DFT results

Within DFT (r2SCAN), GdAlO3 perovskite in Pnma is found to have a Vzz at the Gd nucleus of -13.3 ×10²¹ V/m², a Gd-site field-gradient asymmetry parameter of 0.42, an absolute value of eQV_zz/h at the gadolinium nucleus of 409 MHz, a maximum gadolinium nuclear quadrupole resonance (NQR) frequency of 210 MHz, a Vzz at the Al nucleus of 0.166 ×10²¹ V/m² and an Al-site field-gradient asymmetry parameter of 0.95. Within DFT (r2SCAN), Al₃Cu₄ in R3̄, no. 148 is found to have an interband imaginary permittivity ε″ at 0.5 eV of 22, an interband imaginary permittivity ε″ at 0.75 eV of 11, an interband imaginary permittivity ε″ at 1 eV of 15, an interband imaginary permittivity ε″ at 1.25 eV of 26, an interband imaginary permittivity ε″ at 1.5 eV of 35 and an interband imaginary permittivity ε″ at 2 eV of 35. Na₂S₄SnTe in I4̄, no. 82 was studied in r2SCAN+rVV10, where its m*_DOS (electrons) equals 2.0 m_0, its effective density of states in the conduction band at 300 K equals 7.1e+19 cm^-3, its energy separation to the next conduction band equals 0.42 eV, its mh* equals 5.7 m_0, its DOS effective mass m*_DOS (holes) equals 13 m_0 and its 300 K effective density of valence-band states NV equals 1.1e+21 cm^-3. C₂H₁₂Cl₄N₄O₂OsS₂ in P4̄, no. 81 was studied in r2SCAN+rVV10, where its volume equals 12 Å³ per atom. Within DFT (r2SCAN), Ca₃Ga₃Rh₂ in Pnma, no. 62 is found to have a calculated electronic band gap of 0.0 eV. Within hybrid DFT (HSE06), F₈GdHoLi₂ in I4̄, no. 82 (remark: 4f levels left out) is found to have a calculated electronic band gap of 10.1 eV. MgTi2FeIr2Al2 in P-4m2 was studied in DFT (r2SCAN), where its mean Mg Bader volume equals 5.2 Å3, its mean Ti Bader volume equals 9.8 Å3, its mean Fe Bader volume equals 14.2 Å3, its mean Ir Bader volume equals 30.6 Å3 and its mean Al Bader volume equals 7.4 Å3. Within DFT (r2SCAN), FeNi₅ in Amm2, no. 38 is found to have a mean Bader charge on iron atoms of 0.42 e and a mean Bader charge on nickel atoms of -0.08 e. Within DFT (r2SCAN), Y2Ni4GeAs3 in P-4m2 is found to have a nearest-neighbour bond length d(Ni–As) of 2.32 angstrom, a nearest-neighbour bond length d(Ni–Ge) of 2.36 angstrom and a nearest-neighbour bond length d(Y–As) of 3.07 angstrom. CaCu₅In₂ in Immm, no. 71 was studied in DFT (r2SCAN), where its formation energy per atom equals -0.1 eV per atom. Within r2SCAN+rVV10, ZnBi in P63/mmc is found to have a shortest Zn–Zn distance of 2.59 angstrom and a nearest-neighbour bond length d(Zn–Bi) of 2.97 angstrom. PtRuTi₂ in P4/mmm, no. 123 was studied in DFT (r2SCAN), where its mean Bader charge on titanium atoms equals 1.48 e, its mean Bader charge on ruthenium atoms equals -1.33 e and its mean Bader charge on platinum atoms equals -1.64 e. Within DFT (r2SCAN), NdMnSbO in P4/nmm is found to have a second-order elastic constant C11 of 137 GPa, a second-order elastic constant C12 of 41.9 GPa, a second-order elastic constant C13 of 44.3 GPa, a second-order elastic constant C33 of 87.4 GPa, a second-order elastic constant C44 of 32.2 GPa and a second-order elastic constant C66 of 46.5 GPa. Ga₄LaNi₂Ru in R3̄m, no. 166 was studied in DFT (r2SCAN), where its Vzz at the La nucleus equals 4.69 ×10²¹ V/m², its La-site field-gradient asymmetry parameter equals 0.00, its absolute value of eQV_zz/h at the lanthanum nucleus equals 23.4 MHz, its maximum lanthanum nuclear quadrupole resonance (NQR) frequency equals 5.01 MHz, its Vzz at the Ni nucleus equals -0.95 ×10²¹ V/m² and its Ni-site field-gradient asymmetry parameter equals 0.00. Within DFT (r2SCAN), Na₂S₂Zn in Ibam, no. 72 is found to have a n(Zn 3d) per atom summed over filled states of 10, a normalized first moment of the occupied Zn 3d projected density of states about the VBM of -5.92 eV, a n(S 3p) per atom summed over filled states of 5.3 and a normalized first moment of the occupied S 3p projected density of states about the VBM of -1.53 eV. Within r2SCAN+rVV10, Ba₃OSi in Pm3̄m, no. 221 is found to have a ħω_p of 0.41 eV and an rms Fermi velocity ⟨v_F²⟩^(1/2) of 3.26 ×10⁵ m/s.